- Ti5Si3 [P63/mcm], neutral Ti vacancy (15-fold site), 32-atom cell, Si-rich: DFT-r2SCAN E$_f$ 2.5 eV
- rhombohedral HgSnCO [R3m], neutral mercury-site vacancy, 64-atom cell, from the pure elements: MACE-MPA-0 (machine-learned potential) E$_f$ 1.1 eV
- monoclinic HfSSe [P2$_1$/m], neutral selenium-on-sulfur antisite defect, 24-atom cell, from the pure elements: optB88-vdW (remark: doubtful: it includes the strain energy of another functional's geometry) E$_f$ 0.7 eV
- wurtzite AlN [P6$_3$mc], neutral aluminum-site vacancy, under +1% of biaxial strain in the (0001) plane, 36-atom cell, Al-rich: r2SCAN+D3(BJ) (remark: doubtful: it includes the strain energy of another functional's geometry) E$_f$ 9.7 eV
- CuPt-ordered GaAlAs$_2$, neutral arsenic-site vacancy (next to 3 Al and 1 Ga), 64-atom cell, from the pure elements: DFT-PBE (remark: doubtful) E$_f$ 3.8 eV
- rhombohedral InGaSeTe [R3m], neutral indium-site vacancy, under +1% of biaxial strain in the (0001) plane (on the ordered crystal's own axes), 28-atom cell, from the pure elements: DFT (LDA) (remark: doubtful: it includes the strain energy of another functional's geometry) E$_f$ 2.5 eV
- rhombohedral RhF$_3$ [R$\bar{3}$c], neutral rhodium-site vacancy, 32-atom cell, Rh-rich: MACE-MPA-0 (machine-learned potential) E$_f$ 3.3 eV
- monoclinic Al$_3$PAsSb [Cm], neutral oxygen interstitial defect, 36-atom cell, from the pure elements: SCAN (remark: doubtful: it includes the strain energy of another functional's geometry) E$_f$ -2.6 eV
- trigonal Cs$_2$CoNiCl$_6$ [P$\bar{3}$m1], neutral cesium self-interstitial, 30-atom cell, from the pure elements: DFT-PBEsol (remark: doubtful: it includes the strain energy of another functional's geometry) E$_f$ -1.2 eV
- tetragonal CsAuCl3 perovskite [I4/mmm], neutral Cu interstitial, 30-atom cell, from the pure elements: DFT-PBEsol E$_f$ 0.7 eV
- In2GaAl2P5 [Cm], neutral Al interstitial, 30-atom cell, from the pure elements: MACE-MPA-0 (machine-learned potential) E$_f$ 2.0 eV
- monoclinic AgCu$_3$As$_4$S$_4$ [Pm], neutral sulfur-site vacancy (site 2 of 4), 24-atom cell, from the pure elements: BLYP (remark: doubtful: it includes the strain energy of another functional's geometry) E$_f$ 1.5 eV
- InGaMgO4 [R3m], neutral O interstitial, 28-atom cell, from the pure elements: DFT-PBEsol E$_f$ 1.6 eV
- rhombohedral Si$_3$Ge$_3$N$_8$ [R3], neutral nitrogen-site vacancy (next to 3 Ge), 28-atom cell, from the pure elements: DFT-PBEsol E$_f$ 2.6 eV
- tetragonal ZrVC$_2$ [P4/mmm], neutral carbon-site vacancy (next to 2 V and 4 Zr), under +1.5% of biaxial strain in the (001) plane, 32-atom cell, from the pure elements: DFT-PBE (remark: doubtful: it includes the strain energy of another functional's geometry) E$_f$ 0.3 eV
- rhombohedral SiC [R3m], neutral lithium interstitial defect, under +2% of biaxial strain in the (111) plane, 54-atom cell, C-rich: rSCAN (remark: doubtful: it includes the strain energy of another functional's geometry) E$_f$ 1.6 eV
- orthorhombic In$_3$AlNP$_3$ [Amm2], neutral indium-site vacancy (next to 1 N), 32-atom cell, from the pure elements: AM05 (remark: doubtful: it includes the strain energy of another functional's geometry) E$_f$ 4.2 eV
- hexagonal W$_2$MoN$_3$ [P$\bar{6}$m2], neutral molybdenum-site vacancy, under +2% of biaxial strain in the (0001) plane, 24-atom cell, from the pure elements: DFT (LDA) (remark: doubtful: it includes the strain energy of another functional's geometry) E$_f$ -0.5 eV
- hexagonal CaLaSn [P6$_3$/mmc], neutral tin-on-calcium antisite defect, 36-atom cell, from the pure elements: DFT-PBE E$_f$ 0.2 eV
- Co2Sb [P4/nmm], neutral Sb vacancy, 24-atom cell, Co-rich: MACE-MPA-0 (machine-learned potential) E$_f$ 2.4 eV
- trigonal NbWSe$_2$Te$_2$ [P3m1], neutral tungsten-on-tellurium antisite defect (next to 3 W), 24-atom cell, from the pure elements: rev-vdW-DF2 E$_f$ 4.3 eV
- triclinic Ge$_3$Si$_7$ [P1], neutral hydrogen interstitial defect, 30-atom cell, Ge-rich: DFT-PBE E$_f$ 1.6 eV
- Pb3SSeTe [P3m1], neutral S-on-Se antisite, 24-atom cell, from the pure elements: DFT-PBE E$_f$ 0.1 eV
- InGaSb2 [P3m1], neutral Sb-on-In antisite, 36-atom cell, from the pure elements: DFT (LDA) (remark: doubtful: it includes the strain energy of another functional's geometry) E$_f$ 1.3 eV